DFT results

When a Zn atom (neighbours O at 1.94, 2.08 and 2.10 Å; H at 1.60 Å; nearest metal In at 2.88 Å; 1.6 Å from the defect) at interstitial H (charge -1; as H on metal; nearest metals Zn at 1.6 Å, In at 2.0 Å, Zn at 2.5 Å, Zn at 2.5 Å and Ga at 3.0 Å) in amorphous InGaZnO4 is calculated with r2SCAN (remark: not checked against measurements; a learned potential made the glass; usually not the lowest form at this charge; without the cell's charged background, about 0.2 eV higher per unit of positive charge; with the core hole its sign may differ), the initial-state contribution to the Zn 1s binding energy shift from the average over Zn atoms in the defect-free film is 0.70 eV and the initial-state Zn 1s core-level shift (CLS) from the same atom's binding energy in the pristine structure is -0.01 eV.
We ran r²SCAN on HSE06 geometries on the Si self-interstitial (Siᵢ) in zinc-blende Si₀.₅Ge₀.₅ (an ordered alloy, charge -1, spin 1/2, about C1 symmetry, nucleus: Si with 4 Ge at 2.38 to 2.40 Å, 5.17 Å from the atom with the most spin, the lower in isotropic coupling's size of 2 such) (remark: the state is in doubt; probably depends on the cell's size; the isotropic part lacks core polarization) and found that its isotropic hyperfine interaction with the ²⁹Si nucleus is -43.2 MHz and its ²⁹Si anisotropic HFCC A_aniso (A∥ = A_iso + 2A_aniso) is -0.60 MHz.